Simulation summary

Compound, Symmetry, System, Functional, Remark, Result, experiment
Cr2 Si2 Th1, No. 139, -, r2SCAN, -, shear modulus G 78 GPa; E-modulus 191 GPa, -
Mo3 Ti5, No. 166, -, r2SCAN, -, "width of the energy window where the principal components of Re ε differ in sign 0.00 eV; CIE 1976 a,b chroma 2; lightness L* 78.6; a* 2; color coordinate b* 0.0; lowest plasma energy E_p over electric-field directions 2.99 eV", -
ordered Mg0.8Cd0.2Te, No. 156, (11-21) surface plane, r2SCAN+rVV10, -, surface energy per unit area 0.47 J m-2, -
Au1 Ca3 Sn3, No. 12, -, r2SCAN, -, total magnetic moment per atom 0.00 μB/atom, -
Ag1 O2 Y1, No. 194, -, HSEsol, -, formation energy -2.41 eV/atom, -
BiGeTe3, R-3, -, r2SCAN+D4, -, total magnetic moment per atom 0.00 μB/atom, -
B2 zirconium cobalt, -, NSP calculation, r2SCAN, -, mass per unit volume 7.89 g/cm^3; cohesive energy 5.31 eV/atom; DOS at the Fermi level 1.165 per eV per atom, ZrCo (Pm-3m): density 7.7 g/cm³
ordered AgIn0.5Ga0.5Te2, No. 82, -, HSE06+D3, -, average volume per atom 30.8 Å³/atom, -
Li3 O4 U1, No. 139, -, r2SCAN+U, -, shear modulus G 69 GPa; E-modulus 170 GPa, -
F4 K3 Nb8 O10, No. 99, -, r2SCAN, -, spin polarization P of the electric current (P < 0 for minority spin) -6 %; min. plasma freq. over all directions 0.03 eV; largest principal plasma frequency 2.53 eV; resistivity–mean free path product 46.1 10⁻¹⁶ Ω m²; best-axis ρλ product 30.7 10⁻¹⁶ Ω m²; r.m.s. velocity on the Fermi surface 3.22 10⁵ m/s, -
Al2 Ge1 Mg1 N4, No. 121, -, Boltzmann equation in r2SCAN, -, "r2SCAN BTE coherent share of κ_lat at 300 K 0.18 %; ratio of κ_L in the most conductive direction to that in the least conductive at 300 K (Boltzmann transport, r²SCAN) 1.04; worst-direction phonon thermal conductivity k_ph at 300 K (Boltzmann transport, r2SCAN) 89.98 W/mK; mode-averaged phonon linewidth normalized by frequency at 300 K with the r2SCAN meta-GGA 0.3 %; r2SCAN BTE lattice thermal conductivity at 300 K, averaged over x, y and z 92.38 W/mK", -
SrPtIn2, Cmcm, -, r2SCAN, -, shear modulus G 30 GPa; E-modulus 77 GPa, -
SbTe, P-3m1, -, r2SCAN+rVV10, -, average volume per atom 32.4 Å³/atom, -
Ba1 Ir1 O4, No. 2, -, HSE06, -, theoretical direct band gap 1.80 eV; theoretical band gap with SOC 1.77 eV, -
bismuth telluride bromide (BiTeBr), No. 59, (012) surface plane, r2SCAN+rVV10, -, surface energy per unit area 0.19 J m-2, -
Y3RuO7, C2221, -, r2SCAN, -, "mean free path above which phonons carry half of the heat at 300 K (Boltzmann transport, r²SCAN) 17.3 nm; Γ_4ph/Γ_total of heat-carrying phonons at 300 K (r2SCAN, BTE) 20.4 %", -
Cd1 F8 Sb2, No. 12, -, HSE06, -, "n-type Fermi surface complexity factor N_v*K* from HSE06 3.7; m_e* (HSE06, lightest direction) 0.664 mₑ; effective mass m* of electrons along the axis of largest mass from the HSE06 hybrid functional 11.41 mₑ; minimum vertical separation between the two lowest conduction bands near the CBM (HSE06) 1.04 eV; assured n-type complexity factor calculated with the HSE06 hybrid functional 3.7; assured HSE06 electron DOS effective mass 3.00 mₑ", -
Be1 Ge1 Te4 Tl2, No. 121, -, r2SCAN+rVV10, -, total magnetic moment per atom 0.00 μB/atom, -
1T-titanium diselenide, -, -, "r2SCAN, for the best-conducting or the mean polarisation", above a zero of ε1 at 0.44 eV that is too damped to count, lowest plasmon energy for the most conductive or the average polarisation 7.05 eV, -
Al1 Ga1 O4 Zn1, No. 74, -, strained cells' stresses (r2SCAN), -, input longitudinal modulus for the AMSET calculation 335 GPa, -
Mn2FeZnN, P4/mmm, -, "r2SCAN+DMFT at 600 K with no U on the anions and a fixed double counting, paramagnetic, from the conductivity under 0.5 eV", -, effective plasma frequency ω_p from the DMFT optical spectral weight below 0.5 eV 3.43 eV, -
ordered In0.125Ga0.875Bi, No. 216, -, r2SCAN+rVV10, -, average volume per atom 32.3 Å³/atom, -
O3 Rb2 V1, No. 64, -, r2SCANh, -, total magnetic moment per atom 0.00 μB/atom, -
Te4 Ti5, No. 87, -, r2SCAN+rVV10, -, "CIE 1976 a,b chroma 12; lightness L* 71; a* 0.00; color coordinate b* 12; lowest plasma energy E_p over electric-field directions 0.96 eV; intermediate principal plasma energy normalized to the largest 0.67", -